First-principles data

| Formula | Case | Theory | Remark | Ionisation energy [eV] |
|---|---|---|---|---|
| LuTlPI | two-dimensional structure, 180°-twisted bilayer, Tl-on-Lu stacking | r²SCAN | doubtful | 5.6 |
| InS | two-dimensional structure | PBE+D3 | - | 6.4 |
| Y2Te2Se | sheet | LDA | - | 5.9 |
| ordered In<sub>0.5</sub>Ga<sub>0.5</sub>Te | two-dimensional structure, bilayer, 0° twist, Te atop Te | r2SCAN+D4 | doubtful | 5.3 |